Calculated properties

Calculations on tetragonal ordered In$_{0.8}$Ga$_{0.2}$Sb (space group I$\bar{4}$, no. 82) with SevenNet-l3i5+D3(BJ) (machine-learned potential) yield a bulk modulus B$_{0}$ of 42 GPa.

With DFT-PBEsol, we obtain for cubic TiRhPdGa (space group F$\bar{4}$3m, no. 216) a lowest q = 0 optical phonon frequency ν$_{opt}$ (minus sign if imaginary) of 96.48 cm^-1.

With SevenNet-0 (machine-learned potential), we obtain for trigonal Ga$_{3}$Sc$_{5}$N$_{7}$P (space group P3m1, no. 156) a heat of formation of -1.06 eV atom⁻¹.

With DFT-HSE06, we obtain for triclinic SrAsP$_{2}$ (space group P$\bar{1}$, no. 2) a V/N of 23.5 A^3/atom.

With MACE-MPA-0 (machine-learned potential), we obtain for Zn2SeO (space group P-4m2) a lowest q = 0 optical phonon frequency ν$_{opt}$ (minus sign if imaginary) of 50.36 cm^-1.

Calculations on tetragonal Fe$_{2}$Mg$_{2}$OTe$_{3}$ (space group P$\bar{4}$m2, no. 115) (parallel magnetic moments) with DFT-HSE06 yield a magnetic moment per atom of 0.98 μ_B/atom.

Calculations on MnAu5 (space group Amm2) with DFT-r2SCAN yield a density of states within about 0.4 eV of the Fermi energy of 0.320 states/eV per atom and a largest single-site spin moment (m$_{max}$) of 4.458 Bohr magnetons.

With DFT-HSE06, we obtain for Ge3SiC2 (space group P1) (at 5 GPa) a calculated band gap E$_{g}$ of 0.00 eV.

With DFT-r2SCAN, we obtain for SrCuBi (space group P-6m2) a c$_{13}$ of 15.36 GPa, a c$_{33}$ of 76.32 GPa, a c$_{44}$ of 20.77 GPa, a Poisson's ratio (Voigt–Reuss–Hill average) of 0.247, a polycrystalline P-wave velocity of 3.450 km/s and a transverse acoustic velocity v$_{T}$ in polycrystalline form of 2.000 km/s.

With WC, we obtain for cubic Sr$_{2}$CuSb (space group Fm$\bar{3}$m, no. 225) a lowest q = 0 optical phonon frequency ν$_{opt}$ (minus sign if imaginary) of 61.07 cm^-1.

Calculations on cubic LaLi$_{5}$ (space group F$\bar{4}$3m, no. 216) with SevenNet-0 (machine-learned potential) yield a Voigt–Reuss–Hill shear modulus of 8.49 GPa, an isotropic Young's modulus in the Voigt–Reuss–Hill (VRH) scheme of 22.58 GPa, a c$_{11}$ of 32.63 GPa, a c$_{12}$ of 16.76 GPa, a c$_{44}$ of 8.89 GPa and a Poisson's ratio (Voigt–Reuss–Hill average) of 0.329.

With DFT-r2SCAN, we obtain for tetragonal La$_{2}$RhIn$_{4}$Pb$_{2}$ (space group I4/mmm, no. 139) a density ρ of 8.568 g/cc, a mean nearest-neighbour (NN) spacing of 3.013 Å, a lattice parameter along the a axis of 4.714 Å, a lattice constant c of 21.88 Å and an average distance from the Pb site to its 9 nearest neighbors of 3.322 Å.